First-principles data

At the rev-vdW-DF2 level, the decomposition of surface-bound Al(CH3)Cl2 to surface-bound AlCl2 and CH3 on aluminum-terminated NiAl(100) (remark: this method missed its lab check) shows an intrinsic activation energy of the surface step, from the adsorbed reactant of 0.62 eV and a transition-state energy relative to the gas-phase reactant of -1.96 eV.